Calculated properties

PtAu3 [P-6m2], (11-20) surface, 7.0 Å film by LDA (remark: doubtful) => density of states within about 0.2 eV of the Fermi energy 0.531 states/eV per atom
tetragonal YCuAs2 [I4/mmm, no. 139], (100) facet, thickness t = 9.6 Å by PBEsol => density of states within about 0.2 eV of the Fermi energy 0.308 states/eV per atom
tetragonal Hf3NbCN2 [I4mm, no. 107], (100) facet, thickness t = 11.2 Å by r2SCAN => density of states within about 0.2 eV of the Fermi energy 0.435 states/eV per atom
rhombohedral Au3Al2 [R-3m, no. 166] by r2SCAN+D4 => density of states within about 0.2 eV of the Fermi energy 0.292 states/eV per atom
tetragonal Ta8Rh [I4/mmm, no. 139], (110) facet, thickness t = 13.6 Å by r2SCAN => density of states within about 0.2 eV of the Fermi energy 0.902 states/eV per atom
tetragonal Pt5Zn4Ga [P4/mmm, no. 123], (101) facet, thickness t = 5.6 Å by PBEsol => density of states within about 0.2 eV of the Fermi energy 0.298 states/eV per atom
tetragonal Sc3MnNi2 [P4/mmm, no. 123], (110) facet, thickness t = 4.4 Å by r2SCAN => density of states within about 0.2 eV of the Fermi energy 0.917 states/eV per atom, spin polarization near EF -17.94 %, largest atomic spin magnetic moment 3.760 μ_B
Zr2Ir [I4/mcm], (101) surface, 6.4 Å film by PBEsol => density of states within about 0.2 eV of the Fermi energy 1.225 states/eV per atom
orthorhombic ScPdGa [Pnma, no. 62], (001) facet, thickness t = 3.7 Å by r2SCAN+SOC => density of states within about 0.2 eV of the Fermi energy 1.137 states/eV per atom
Ca6ZnAl [I4/mmm], (100) surface, 7.9 Å film by r2SCAN (remark: doubtful) => density of states within about 0.2 eV of the Fermi energy 0.976 states/eV per atom
tetragonal Ba5CaMg4 [P4/mmm, no. 123], (101) facet, thickness t = 16.7 Å by HSE06 => density of states within about 0.2 eV of the Fermi energy 0.994 states/eV per atom
tetragonal Ti5TaIn4 [P4/mmm, no. 123] by r2SCAN => density of states within about 0.2 eV of the Fermi energy 0.837 states/eV per atom
trigonal Y2HfN3 [P-3m1, no. 164], (10-10) facet, thickness t = 8.6 Å by HSE06 => density of states within about 0.2 eV of the Fermi energy 0.255 states/eV per atom
molybdenum phosphide (MoP), (110) thin film, approx. thickness 8 Å, N instead of the outermost P by HSE12 => density of states within about 0.2 eV of the Fermi energy 0.362 states/eV per atom
MnFeB2 [Amm2], (010) surface, 7.2 Å film by r2SCAN => density of states within about 0.2 eV of the Fermi energy 0.416 states/eV per atom, spin polarization near EF -26.61 %, largest atomic spin magnetic moment 3.343 μ_B
Mo2C, (11-20) film, about 10 Å thick, with Ti for the outermost Mo by HSE06 => density of states within about 0.2 eV of the Fermi energy 0.388 states/eV per atom, spin polarization near EF 0.36 %, largest atomic spin magnetic moment 0.297 μ_B
HfW3C4 [C2/m], (010) surface, 7.8 Å film by r2SCAN+SOC => density of states within about 0.2 eV of the Fermi energy 0.437 states/eV per atom
tetragonal V3Si2 [P4/mbm, no. 127] by PBEsol => density of states within about 0.2 eV of the Fermi energy 0.908 states/eV per atom
SrCaAuAl [Amm2], (010) surface, 6.5 Å film by PBEsol (remark: doubtful) => density of states within about 0.2 eV of the Fermi energy 0.914 states/eV per atom
hexagonal Zr3NbC2N2 [P-6m2, no. 187] by r2SCAN+D3(BJ) => density of states within about 0.2 eV of the Fermi energy 0.353 states/eV per atom
TiGe [Cmcm], (001) surface, 9.2 Å film by GAM => density of states within about 0.2 eV of the Fermi energy 0.482 states/eV per atom
hexagonal TaNb3C2N2 [P-6m2, no. 187] by optB88-vdW => density of states within about 0.2 eV of the Fermi energy 0.410 states/eV per atom
monoclinic TaAu5 [C2/m, no. 12], (110) facet, thickness t = 8.3 Å by r2SCAN => density of states within about 0.2 eV of the Fermi energy 0.480 states/eV per atom
tetragonal NbNiGe [I4/mmm, no. 139], (001) facet, thickness t = 19.3 Å by HSE06 => density of states within about 0.2 eV of the Fermi energy 0.385 states/eV per atom
tetragonal ScMnPt2 [I4/mmm, no. 139], (100) facet, thickness t = 6.1 Å by r2SCAN+rVV10 => density of states within about 0.2 eV of the Fermi energy 0.530 states/eV per atom, spin polarization near EF -11.93 %, largest atomic spin magnetic moment 4.482 μ_B
rhombohedral V3Ru2Fe2 [R-3m, no. 166] by MVS (remark: doubtful) => density of states within about 0.2 eV of the Fermi energy 0.959 states/eV per atom, spin polarization near EF -4.67 %, largest atomic spin magnetic moment 2.782 μ_B
triclinic VGa2Al8 [P-1, no. 2], (001) facet, thickness t = 20.8 Å by HSE06 => density of states within about 0.2 eV of the Fermi energy 0.399 states/eV per atom
α-stannous oxide [P4/nmm, no. 129] by r2SCAN+rVV10 => density of states within about 0.2 eV of the Fermi energy 0.034 states/eV per atom
SrIrIn2Ga2 [Pmma], (001) surface, 21.8 Å film by BEEF-vdW => density of states within about 0.2 eV of the Fermi energy 0.398 states/eV per atom
CuGaAl [P4/nmm] by PBEsol => density of states within about 0.2 eV of the Fermi energy 0.282 states/eV per atom
monoclinic Pd3AuSn [C2/c, no. 15], (001) facet, thickness t = 6.9 Å by vdW-DF-cx => density of states within about 0.2 eV of the Fermi energy 0.483 states/eV per atom
RuPt2Al4 [R-3m], (0001) surface, 13.7 Å film by PBEsol => density of states within about 0.2 eV of the Fermi energy 0.378 states/eV per atom